Relaxed structures from a DFT study of C on Ga's site at the Ga core of the Lomer edge dislocation in GaAs (F-43m)

They can include metastable forms and reference structures, such as a clean host or a free molecule. Learned potentials proposed many of the starting structures, and made any amorphous part.

The defect in the dipole's cell (As280CGa279, charge -1), relaxed in r2SCAN:
560
Lattice="19.9079 -20.1493 -2.0116 19.9108 20.1493 1.9971 0 0 16.0337" pbc="T T T"
As 10.616 -5.166 -0.294
Ga 8.655 -6.598 -0.083
Ga 12.576 -6.599 -0.084
Ga 19.947 -17.999 -0.01
As 22.049 -16.571 -0.013
As 18.085 -16.487 -0.006
Ga 24.44 -12.297 -0.011
Ga 20.455 -12.245 -0.007
Ga 16.546 -12.137 -0.004
Ga 12.631 -11.983 -0.005
As 26.514 -10.902 -0.012
As 18.539 -10.756 -0.006
As 22.467 -10.813 -0.008
As 10.615 -10.676 -0.002
As 14.633 -10.672 -0.002
Ga 16.527 -6.579 -0.003
Ga 20.383 -6.474 -0.01
Ga 24.397 -6.468 -0.01
Ga 28.488 -6.397 -0.01
Ga 32.563 -6.397 -0.011
As 6.7 -5.235 0.008
As 14.532 -5.236 0.006
As 18.362 -5.033 -0.009
As 22.328 -5.025 -0.01
As 26.371 -4.98 -0.008
As 34.68 -4.979 -0.015
As 30.525 -4.879 -0.011
Ga 9.407 -1.298 -0.013
Ga 11.824 -1.299 -0.013
Ga 5.559 -0.827 0.002
Ga 15.672 -0.827 -0.002
Ga 1.541 -0.737 -0.001
Ga 19.691 -0.738 -0.008
Ga 23.734 -0.695 -0.007
Ga 37.318 -0.694 -0.017
Ga 27.792 -0.626 -0.012
Ga 33.257 -0.625 -0.012
As 8.649 -7.939 1.949
As 12.58 -7.939 1.948
Ga 10.616 -3.986 1.909
As 19.547 -19.396 1.996
Ga 18.303 -15.078 2
Ga 22.262 -15.148 1.992
As 24.355 -13.758 1.989
As 20.342 -13.664 1.997
As 16.474 -13.511 2
Ga 18.539 -9.364 1.998
Ga 22.47 -9.367 1.996
Ga 26.509 -9.411 1.993
Ga 10.615 -9.315 1.987
Ga 14.594 -9.281 1.97
As 16.584 -7.935 2.001
As 20.477 -7.901 1.995
As 24.476 -7.932 1.995
As 28.508 -7.896 1.994
Ga 6.824 -3.868 2.009
Ga 14.408 -3.869 2.007
Ga 18.178 -3.623 1.999
Ga 22.145 -3.593 1.996
Ga 26.238 -3.519 1.997
Ga 34.811 -3.517 1.99
Ga 30.525 -3.373 1.993
As 8.769 -2.513 2.006
As 12.464 -2.514 2.005
As 5.109 -2.216 2.003
As 16.122 -2.216 2
As 20.059 -2.142 1.996
As 24.069 -2.116 1.998
As 36.982 -2.115 1.988
As 28.223 -2.011 1.993
As 32.826 -2.011 1.992
Ga 8.206 1.871 1.988
Ga 13.027 1.871 1.986
Ga 4.06 2.092 2.001
Ga 17.173 2.092 1.994
Ga 21.194 2.149 1.998
Ga 25.107 2.217 1.995
Ga 35.944 2.217 1.992
Ga 28.79 2.673 1.996
Ga 32.26 2.673 1.99
As 10.617 3.084 1.995
As 6.26 3.436 1.989
As 14.973 3.435 1.986
As 19.092 3.577 1.997
As 23.055 3.662 1.996
As 26.767 3.933 1.996
As 34.283 3.932 1.991
As 30.525 4.273 1.994
Ga 8.604 7.708 2.001
Ga 12.63 7.708 2.001
Ga 16.702 7.851 2
Ga 20.686 7.905 1.997
Ga 24.594 8.013 2
Ga 28.51 8.166 1.993
As 10.617 9.229 2
As 14.629 9.247 2.001
As 18.674 9.336 1.997
As 22.602 9.394 1.998
As 26.507 9.478 1.998
Ga 24.615 13.571 1.998
Ga 16.746 13.682 1.998
Ga 20.759 13.675 1.995
As 18.814 15.125 1.998
As 22.78 15.117 1.994
As 10.615 -5.329 3.948
Ga 19.942 -17.995 4.002
As 22.043 -16.567 3.998
As 18.08 -16.483 4.006
Ga 24.443 -12.305 3.997
Ga 20.453 -12.245 4.001
Ga 16.528 -12.114 3.993
Ga 12.627 -11.966 3.999
As 26.513 -10.905 3.996
As 18.535 -10.754 4.002
As 22.468 -10.817 4
As 10.615 -10.651 3.997
As 14.616 -10.636 3.983
Ga 8.642 -6.654 3.995
Ga 12.589 -6.653 3.993
Ga 16.514 -6.564 4.004
Ga 20.386 -6.477 4
Ga 24.399 -6.469 3.999
Ga 28.489 -6.397 3.998
Ga 32.563 -6.398 3.996
As 6.718 -5.229 4.008
As 14.514 -5.23 4.006
As 18.369 -5.037 4.002
As 22.333 -5.027 3.999
As 26.373 -4.981 4.001
As 34.677 -4.98 3.993
As 30.525 -4.878 3.997
Ga 9.4 -1.242 4.011
Ga 11.833 -1.244 4.011
Ga 5.543 -0.825 4.008
Ga 15.688 -0.825 4.004
Ga 1.529 -0.736 4.009
Ga 19.704 -0.737 4.002
Ga 23.741 -0.695 4.003
Ga 37.311 -0.694 3.993
Ga 27.797 -0.626 3.998
Ga 33.252 -0.625 3.997
As 7.748 0.517 4.006
As 13.484 0.517 4.004
As 3.674 0.695 4.008
As 17.558 0.695 4.001
As 21.595 0.752 4.004
As 25.614 0.843 4
As 35.439 0.843 3.997
As 29.28 1.338 4.002
As 31.769 1.338 3.996
Ga 10.617 4.619 4.003
Ga 6.415 4.888 3.998
Ga 14.819 4.888 3.995
Ga 18.88 5 4.002
Ga 22.838 5.071 4.002
Ga 26.678 5.305 4.001
Ga 34.372 5.304 3.995
Ga 30.526 5.572 3.998
As 8.586 6.196 4.002
As 12.647 6.196 4.001
As 16.786 6.39 4
As 20.799 6.485 4
As 24.666 6.639 4.004
As 28.517 6.839 4
As 32.534 6.839 3.999
Ga 10.617 10.737 4.005
Ga 14.634 10.738 4.006
Ga 18.671 10.783 4.001
Ga 22.602 10.786 4.002
Ga 26.547 10.869 3.97
As 16.666 12.218 4.002
As 20.664 12.249 4
As 24.558 12.215 4.002
As 12.635 12.252 4.005
Ga 22.965 16.526 4.002
Ga 18.998 16.557 4.003
As 21.083 18.008 4.001
As 19.547 -19.398 6.003
Ga 18.292 -15.063 6.007
Ga 22.26 -15.147 6.004
As 24.353 -13.757 6.006
As 20.34 -13.662 6.006
As 16.461 -13.487 6.006
Ga 18.54 -9.359 6.005
Ga 22.473 -9.368 6.003
Ga 26.509 -9.412 6
Ga 10.615 -9.32 6.009
Ga 14.617 -9.313 6.006
As 8.617 -7.99 6.009
As 12.613 -7.989 6.007
As 16.584 -7.933 6.006
As 20.482 -7.902 6.004
As 24.478 -7.933 6.003
As 28.509 -7.896 6.001
Ga 10.615 -4.023 6.009
Ga 6.831 -3.863 6.009
Ga 14.402 -3.864 6.007
Ga 18.178 -3.623 6.006
Ga 22.146 -3.595 6.003
Ga 26.24 -3.52 6.005
Ga 34.81 -3.518 5.998
Ga 30.525 -3.374 6.001
As 8.784 -2.519 6.009
As 12.447 -2.522 6.009
As 5.109 -2.216 6.01
As 16.122 -2.217 6.007
As 20.061 -2.143 6.005
As 24.07 -2.118 6.007
As 36.98 -2.116 5.996
As 28.224 -2.012 6.002
As 32.825 -2.012 6.001
Ga 8.188 1.904 6.01
Ga 13.045 1.904 6.008
Ga 4.052 2.096 6.012
Ga 17.181 2.096 6.006
Ga 21.2 2.153 6.009
Ga 25.111 2.22 6.005
Ga 35.94 2.22 6.001
Ga 28.79 2.676 6.007
Ga 32.259 2.676 6
As 10.617 3.092 6.009
As 6.244 3.455 6.01
As 14.989 3.455 6.007
As 19.098 3.581 6.009
As 23.061 3.667 6.008
As 26.769 3.938 6.007
As 34.281 3.937 6.002
As 30.525 4.278 6.005
Ga 8.604 7.703 6.009
Ga 12.631 7.703 6.008
Ga 16.699 7.844 6.008
Ga 20.689 7.905 6.005
Ga 24.613 8.036 5.996
Ga 28.513 8.183 5.998
As 10.617 9.225 6.008
As 14.629 9.244 6.009
As 18.673 9.332 6.004
As 22.606 9.396 6.006
As 26.525 9.514 5.984
Ga 24.628 13.587 6.005
Ga 16.744 13.681 6.007
Ga 20.756 13.673 6.005
As 18.809 15.122 6.006
As 22.773 15.112 6.004
Ga 19.946 -17.997 8.006
As 22.049 -16.571 8.008
As 18.083 -16.484 8.007
Ga 24.438 -12.296 8.006
Ga 20.451 -12.243 8.01
Ga 16.527 -12.113 8.018
Ga 12.628 -11.966 8.017
As 26.512 -10.901 8.005
As 18.534 -10.752 8.008
As 22.464 -10.812 8.01
As 10.615 -10.652 8.021
As 14.615 -10.634 8.03
Ga 8.641 -6.655 8.023
Ga 12.59 -6.654 8.021
Ga 16.513 -6.563 8.009
Ga 20.386 -6.477 8.009
Ga 24.399 -6.47 8.007
Ga 28.489 -6.397 8.006
Ga 32.563 -6.398 8.005
As 6.718 -5.228 8.011
As 14.513 -5.229 8.009
As 18.369 -5.038 8.01
As 22.332 -5.028 8.008
As 26.373 -4.981 8.009
As 34.677 -4.98 8.002
As 30.525 -4.879 8.005
Ga 9.4 -1.243 8.008
Ga 11.833 -1.244 8.008
Ga 5.544 -0.824 8.013
Ga 15.687 -0.825 8.009
Ga 1.53 -0.738 8.016
Ga 19.702 -0.738 8.009
Ga 23.741 -0.696 8.011
Ga 37.311 -0.695 8.001
Ga 27.797 -0.626 8.006
Ga 33.252 -0.625 8.005
As 7.749 0.518 8.014
As 13.483 0.517 8.013
As 3.674 0.694 8.017
As 17.558 0.694 8.01
As 21.594 0.75 8.011
As 25.613 0.842 8.007
As 35.439 0.842 8.005
As 29.28 1.337 8.009
As 31.769 1.337 8.003
Ga 10.617 4.619 8.015
Ga 6.414 4.889 8.022
Ga 14.82 4.889 8.019
Ga 18.882 5.001 8.014
Ga 22.849 5.086 8.009
Ga 26.682 5.315 8.009
Ga 34.368 5.314 8.003
Ga 30.526 5.583 8.006
As 8.586 6.196 8.016
As 12.648 6.197 8.015
As 16.788 6.391 8.017
As 20.801 6.488 8.01
As 24.679 6.663 8.009
As 28.518 6.854 8.007
As 32.532 6.854 8.005
Ga 10.617 10.736 8.012
Ga 14.633 10.737 8.013
Ga 18.669 10.781 8.008
Ga 22.601 10.791 8.009
Ga 26.524 10.836 8.007
As 16.664 12.217 8.01
As 20.659 12.247 8.009
As 24.557 12.217 8.008
As 12.634 12.252 8.012
Ga 22.965 16.526 8.008
Ga 18.996 16.555 8.011
As 21.082 18.006 8.01
As 10.615 -5.331 8.068
As 19.555 -19.399 10.011
Ga 18.303 -15.077 10.012
Ga 22.262 -15.146 10.01
As 24.352 -13.751 10.01
As 20.341 -13.663 10.013
As 16.473 -13.51 10.01
Ga 18.539 -9.364 10.012
Ga 22.469 -9.364 10.014
Ga 26.508 -9.41 10.009
Ga 10.615 -9.315 10.029
Ga 14.594 -9.281 10.044
As 16.583 -7.935 10.012
As 20.476 -7.9 10.015
As 24.476 -7.931 10.012
As 28.508 -7.895 10.01
Ga 6.825 -3.868 10.012
Ga 14.408 -3.869 10.009
Ga 18.177 -3.624 10.013
Ga 22.144 -3.594 10.011
Ga 26.238 -3.519 10.013
Ga 34.812 -3.518 10.006
Ga 30.525 -3.374 10.01
As 8.77 -2.513 10.014
As 12.463 -2.514 10.013
As 5.11 -2.216 10.018
As 16.122 -2.216 10.014
As 20.058 -2.143 10.013
As 24.068 -2.117 10.015
As 36.982 -2.116 10.005
As 28.222 -2.012 10.011
As 32.826 -2.012 10.01
Ga 8.206 1.872 10.032
Ga 13.027 1.872 10.031
Ga 4.059 2.092 10.023
Ga 17.174 2.092 10.016
Ga 21.196 2.151 10.014
Ga 25.109 2.22 10.01
Ga 35.943 2.22 10.007
Ga 28.79 2.676 10.012
Ga 32.259 2.676 10.005
As 10.617 3.085 10.023
As 6.259 3.436 10.031
As 14.973 3.436 10.028
As 19.093 3.577 10.018
As 23.058 3.665 10.009
As 26.768 3.937 10.01
As 34.282 3.936 10.005
As 30.525 4.277 10.007
Ga 8.604 7.708 10.017
Ga 12.631 7.708 10.017
Ga 16.704 7.853 10.017
Ga 20.691 7.907 10.013
Ga 24.614 8.037 10.022
Ga 28.513 8.183 10.015
As 10.617 9.229 10.017
As 14.63 9.247 10.018
As 18.677 9.338 10.014
As 22.607 9.398 10.013
As 26.525 9.515 10.031
Ga 24.629 13.587 10.01
Ga 16.744 13.68 10.015
Ga 20.756 13.673 10.013
As 18.81 15.122 10.015
As 22.773 15.112 10.012
As 8.65 -7.939 10.069
As 12.58 -7.939 10.067
Ga 10.616 -3.987 10.107
Ga 19.947 -17.997 12.015
As 22.048 -16.568 12.014
As 18.085 -16.486 12.017
Ga 24.441 -12.296 12.014
Ga 20.455 -12.245 12.018
Ga 16.546 -12.137 12.014
Ga 12.631 -11.983 12.021
As 26.514 -10.901 12.013
As 18.538 -10.756 12.017
As 22.467 -10.813 12.017
As 10.615 -10.675 12.02
As 14.634 -10.672 12.016
Ga 16.527 -6.579 12.017
Ga 20.382 -6.474 12.02
Ga 24.396 -6.468 12.017
Ga 28.488 -6.396 12.015
Ga 32.563 -6.397 12.014
As 6.7 -5.236 12.012
As 14.532 -5.237 12.01
As 18.361 -5.033 12.021
As 22.327 -5.025 12.017
As 26.37 -4.98 12.018
As 34.68 -4.979 12.011
As 30.525 -4.878 12.014
Ga 9.409 -1.3 12.034
Ga 11.824 -1.301 12.033
Ga 5.56 -0.826 12.019
Ga 15.672 -0.826 12.016
Ga 1.541 -0.737 12.024
Ga 19.692 -0.737 12.017
Ga 23.735 -0.695 12.018
Ga 37.318 -0.693 12.008
Ga 27.792 -0.625 12.014
Ga 33.257 -0.624 12.013
As 3.686 0.689 12.029
As 17.546 0.689 12.021
As 21.586 0.749 12.02
As 25.608 0.842 12.014
As 35.444 0.842 12.012
As 29.279 1.337 12.016
As 31.77 1.336 12.009
Ga 10.617 4.626 12.02
Ga 6.411 4.9 12.022
Ga 14.823 4.899 12.019
Ga 18.88 5.003 12.02
Ga 22.838 5.072 12.014
Ga 26.679 5.305 12.016
Ga 34.372 5.304 12.011
Ga 30.526 5.572 12.013
As 8.585 6.201 12.022
As 12.648 6.201 12.021
As 16.79 6.397 12.021
As 20.8 6.487 12.017
As 24.667 6.64 12.014
As 28.517 6.839 12.013
As 32.534 6.839 12.011
Ga 10.617 10.739 12.021
Ga 14.635 10.739 12.022
Ga 18.673 10.785 12.019
Ga 22.603 10.787 12.017
Ga 26.547 10.868 12.045
As 16.666 12.219 12.02
As 24.559 12.215 12.013
As 12.635 12.253 12.021
As 20.665 12.25 12.02
Ga 22.966 16.525 12.015
Ga 18.998 16.556 12.019
As 21.084 18.007 12.018
Ga 8.655 -6.599 12.102
Ga 12.576 -6.599 12.1
As 7.772 0.478 12.056
As 13.46 0.478 12.055
As 10.615 -5.166 12.311
As 19.555 -19.4 14.018
Ga 18.303 -15.078 14.023
Ga 22.262 -15.146 14.019
As 24.352 -13.751 14.018
As 20.342 -13.663 14.022
As 16.474 -13.509 14.022
Ga 18.547 -9.367 14.022
Ga 22.474 -9.367 14.022
Ga 26.51 -9.41 14.018
Ga 10.615 -9.343 14.026
Ga 14.642 -9.34 14.024
As 8.601 -8.032 14.026
As 12.629 -8.032 14.025
As 16.591 -7.94 14.024
As 20.482 -7.902 14.022
As 24.478 -7.931 14.02
As 28.509 -7.895 14.018
C 10.616 -4.016 14.026
Ga 6.911 -3.927 14.027
Ga 14.321 -3.928 14.025
Ga 18.104 -3.623 14.023
Ga 22.114 -3.593 14.02
Ga 26.227 -3.518 14.022
Ga 34.823 -3.517 14.015
Ga 30.525 -3.372 14.018
As 9.022 -2.763 14.027
As 12.209 -2.764 14.027
As 5.229 -2.224 14.027
As 16.002 -2.224 14.024
As 20.004 -2.148 14.021
As 24.046 -2.118 14.023
As 37.005 -2.117 14.013
As 28.213 -2.012 14.018
As 32.835 -2.011 14.017
Ga 8.197 1.909 14.026
Ga 13.037 1.908 14.024
Ga 4.058 2.096 14.028
Ga 17.175 2.096 14.022
Ga 21.195 2.151 14.023
Ga 25.107 2.218 14.019
Ga 35.945 2.218 14.016
Ga 28.79 2.673 14.021
Ga 32.259 2.672 14.014
As 10.617 3.099 14.025
As 6.249 3.455 14.027
As 14.984 3.454 14.024
As 19.094 3.58 14.025
As 23.056 3.663 14.02
As 26.767 3.933 14.02
As 34.283 3.932 14.014
As 30.525 4.273 14.017
Ga 8.605 7.709 14.026
Ga 12.63 7.709 14.025
Ga 16.701 7.852 14.025
Ga 20.686 7.905 14.021
Ga 24.594 8.013 14.018
Ga 28.51 8.166 14.019
As 10.617 9.23 14.026
As 14.629 9.248 14.026
As 18.674 9.337 14.022
As 22.603 9.394 14.021
As 26.507 9.477 14.017
Ga 24.615 13.571 14.018
Ga 16.746 13.682 14.025
Ga 20.76 13.676 14.025
As 18.815 15.125 14.024
As 22.781 15.116 14.023
As 7.77 0.479 15.997
As 13.462 0.479 15.995
As 3.686 0.689 16.029
As 17.546 0.689 16.022
As 21.586 0.748 16.026
As 25.608 0.841 16.023
As 35.444 0.842 16.02
As 29.279 1.335 16.025
As 31.77 1.335 16.019
Ga 10.617 4.626 16.032
Ga 6.411 4.899 16.032
Ga 14.822 4.899 16.029
Ga 18.88 5.002 16.029
Ga 22.838 5.072 16.025
Ga 26.676 5.302 16.025
Ga 34.374 5.302 16.02
Ga 30.526 5.569 16.022
As 8.586 6.201 16.03
As 12.648 6.201 16.029
As 16.789 6.397 16.029
As 20.799 6.486 16.025
As 24.666 6.64 16.026
As 28.516 6.835 16.023
As 32.535 6.835 16.021
Ga 10.617 10.738 16.03
Ga 14.633 10.739 16.031
Ga 18.668 10.783 16.027
Ga 22.595 10.784 16.026
Ga 26.499 10.809 16.024
As 16.664 12.218 16.028
As 20.659 12.248 16.026
As 24.55 12.21 16.025
As 12.634 12.254 16.03
Ga 23.038 16.527 16.025
Ga 19.028 16.557 16.027
As 21.138 18.002 16.026
